Calculated properties

r2SCAN+rVV10//rev-vdW-DF2 gives SiF4(ads) → SiF3(ads) + F(ads) on Mo3Si(110) (Si termination, Si precoverage 14.8 nm⁻²) (slab cell with a surface area of 1.35 nm²) (remark: the same calculation in rev-vdW-DF2 missed its lab check on clean surfaces' barriers; the layer has a lower arrangement that the search missed) an E_a from the adsorbed reactant of 1.27 eV, an apparent activation barrier, referenced to the gas-phase reactant of 0.97 eV and an E_TS(covered) − E_TS(clean), both relative to the gas phase of 0.45 eV.
r2SCAN+rVV10 predicts that a polar o-phase (Pca21) HfO2 (111) film with 10 layers of metal ions and vacuum on both sides (bulk P ∥ c, clean slab) (remark: not checked against measurements) has an energy of the parent bulk crystal relative to the bulk monoclinic (P21/c) phase of 44.8 meV per cation and a vacuum level difference between the polar faces (positive minus negative) of -4.67 eV.
r²SCAN gives wurtzite GaN co-doped with Sr (25% of cation sites) and Zr (25% of cation sites) (zero stress, single Ga24Sr12Zr12N48 SQS, lowest-energy unconstrained switching path found, 48 f.u. reversed) (remark: not checked against measurements) a polarization switching barrier of 23.2 meV per formula unit.
binary-encounter-Bethe (BEB) theory on G0W0 levels//ωB97X-D3(BJ) predicts that gaseous Zr(SMe)4 (name: tetrakis(methanethiolato)zirconium) (remark: not checked against measurements) has a k_ion (Maxwellian electrons, k_BT = 2 eV) of 1.6e-15 m³/s, a k_ion (Maxwellian electrons, k_BT = 3 eV) of 1.1e-14 m³/s, a k_ion (Maxwellian electrons, k_BT = 5 eV) of 6.2e-14 m³/s and a k_ion (Maxwellian electrons, k_BT = 10 eV) of 2.8e-13 m³/s.
HSE06 ΔSCF on r2SCAN geometries predicts that the (C_O + Sr_Hf) complex in ordered Hf0.5Zr0.5O2 (Pc) (polar orthorhombic phase, Hf and Zr in alternate (001) planes, charge -2, on the O site with 2 Hf at 2.12 to 2.24 Å and 2 Zr at 2.15 to 2.26 Å, atom: C with 1 O at 1.56 Å, 2 Zr at 2.10 to 2.32 Å, 1 Hf at 2.11 Å and 1 Sr at 2.54 Å, part of the defect) (remark: such values missed their lab check) has a ΔE_B(C 1s) relative to C_O (q = -2) of 2.31 eV.
r²SCAN gives Ti hopping between interstitial positions in palladium silicide (Pd2Si) (P-62m) a Bader charge of Ti in the lowest-energy configuration of 1.40 e, a magnetic moment of the titanium atom in the minimum-energy configuration of 0 μ_B, a relaxation volume Ω_rel of the lowest-energy state of 18.0 Å3, a closest Ti-Pd contact in the lowest-energy structure of 2.46 Å and a closest Ti-Si contact in the lowest-energy structure of 2.58 Å.
r2SCAN+rVV10 predicts that a free-standing (0001) film of 4 cation layers cut from hexagonal (P-3m1) La2O3 (indexed on a 3.9 × 3.9 × 6.1 Å cell, 2×2 cell, with 3 HF taken up on each face per 53 Å² cell) (remark: not checked against measurements; the film left that phase as it relaxed, and what it became depends on the search; the phase may yet survive in DFT) has a layer-resolved ECoN averaged over both slab faces, cation layer 1 from the surface of 6.2 and a layer-resolved ECoN averaged over both slab faces, cation layer 2 from the surface of 6.4.
r2SCAN+rVV10 predicts that polar orthorhombic (Pca21) Hf0.5Zr0.5O2 with Al on 12.5% of the cation sites and Mo on 6.25% of the cation sites (stress-free, one quasi-random Hf13Zr13Al4Mo2O64 cell, single domain, axis 1 the long one and 3 along the polarization as counted from fluorite) (remark: not checked against measurements; uncertain, as one strain is very soft) has a piezo coefficient d33 of -3.4 pm/V, a piezo coefficient d31 of -12.1 pm/V, a piezo coefficient d32 of -2.6 pm/V, a piezo coefficient d15 of -13.4 pm/V and a piezo coefficient d24 of 8.4 pm/V.
optB86b-vdW gives a GaS monolayer on a polar single-layer CuGaP2Se6 substrate (√3×√3 overlayer rotated by 30° on a 1×1 polar layer strained to match it, the polar layer's out-of-plane polarization pointing into GaS, which sits on the side holding the Cu) (remark: not checked against measurements; the polarity is only the starting one, as the polar layer doesn't keep both) a valence band edge referenced to the upper vacuum level of -5.145 eV and a vacuum-aligned CBM (top-side vacuum reference) of -4.581 eV.
r2SCAN+rVV10 predicts that a neutral N atom on Si's site in −3.0% biaxially strained Si(001)-2×1 with H termination (A_cell = 2.22 nm²) has a mean length of the N atom's bonds to the host (in the ninth atomic layer) of 1.83 Å and a mean length of the N atom's bonds to the host (in the top atomic layer, without that site's H) of 1.80 Å.
ωB97M-V//ωB97X-D3(BJ) gives the reactant complex of the gas-phase oxygen transfer Mo(EtCp)2 + N2O → MoO(EtCp)2 + N2 (triplet multiplicity) (remark: not checked against measurements) a ΔH(298 K) relative to separated reactants of -9.8 kJ/mol.
r²SCAN predicts that a Ga atom (neighbours O at 1.82, 1.87, 1.88, 2.08 and 2.28 Å; nearest metal Zn at 2.90 Å; 2.42 Å from the defect) at interstitial H (charge +1; as a hydroxyl; nearest metals Zn at 2.4 Å, Ga at 2.4 Å, Zn at 2.4 Å, Ga at 2.6 Å and Zn at 3.0 Å) in amorphous Ga-Zn mixed oxide with a molar Ga-to-Zn ratio of 1:1 (remark: not checked against measurements; a learned potential made the glass; without the cell's charged background, about 0.2 eV higher per unit of positive charge; with the core hole its sign may differ) has an initial-state gallium 1s core-electron binding energy minus its mean value in the film without defects of 0.79 eV and an initial-state contribution to the Ga 1s binding energy shift, referenced to the same atom with no defect present of 0.55 eV.
collision-limit rate theory on CCSD(T)//ωB97X-D3(BJ) gives the gas-phase ligand exchange CuI + SiH2Cl2 → CuH + SiHCl2I (remark: not checked against measurements; no saddle was found, and the real rate may be far lower; a second search found a slower path, over a saddle) a log10 of an upper bound on the high-pressure-limit rate coefficient in cm³ molecule⁻¹ s⁻¹ at 100 °C of -21.9, a log10 of an upper bound on the high-pressure-limit rate coefficient in cm³ molecule⁻¹ s⁻¹ at 200 °C of -19.3, a log10 of an upper bound on the high-pressure-limit rate coefficient in cm³ molecule⁻¹ s⁻¹ at 300 °C of -17.5 and a log10 of an upper bound on the high-pressure-limit rate coefficient in cm³ molecule⁻¹ s⁻¹ at 400 °C of -16.3.
r²SCAN gives an H atom (neighbours In at 1.69 Å (which has 4 O); nearest O at 2.07 and 2.71 Å) at an O vacancy holding one H (charge -1; as H on metal; the missing O was bonded to 2 In and 2 Ga; nearest metals Ga at 1.6 Å, Ga at 1.7 Å, In at 2.5 Å, In at 2.9 Å and In at 3.5 Å) in amorphous phase of In-Ga-Zn-O with 3:2:1 cation stoichiometry (remark: such values missed their lab check, which had only other elements; a learned potential made the glass; metals trap two of the electrons, and in HSE06 such forms are almost never as stable as charge +1; includes a lasting rearrangement of the glass) a nuclear quadrupole coupling constant C_Q of ²H of 0.068 MHz and a η_Q of 0.06.
GGA-PBEsol gives the band of the O-H stretch of OH bonded to Si (one mode per cell) at the reacting site after the step O-H* + (O)2Hf(C5H5)(NMe2)* → (O)3Hf(C5H5)* + HNMe2 (earlier: HfCp(NMe2)3 binds at O-H and loses NMe2 as HNMe2, then the grafted group loses NMe2 as HNMe2 to another O-H) on SiO2 (amorphous, surface OH: 4.1 nm⁻²) (1.5 nm² per periodic cell) (remark: such values missed their lab check in r2SCAN+rVV10; one small patch, and a learned potential made the glass; the product may have lower forms) a wave number (harmonic) of 3718 1/cm.
G0W0@ωB97X-D3(BJ)//ωB97X-D3(BJ) gives gaseous Ni(CO)2(NCMe) (name: (acetonitrile)dicarbonylnickel) (remark: not checked against measurements) an electron binding energy of occupied level 1, numbered downward from the highest with degenerate levels taken together of 8.2 eV, an electron binding energy of occupied level 2, numbered downward from the highest with degenerate levels taken together of 8.2 eV, an electron binding energy of occupied level 3, numbered downward from the highest with degenerate levels taken together of 8.6 eV, an electron binding energy of occupied level 4, numbered downward from the highest with degenerate levels taken together of 8.7 eV, an electron binding energy of occupied level 5, numbered downward from the highest with degenerate levels taken together of 12.4 eV and an electron binding energy of occupied level 6, numbered downward from the highest with degenerate levels taken together of 12.6 eV.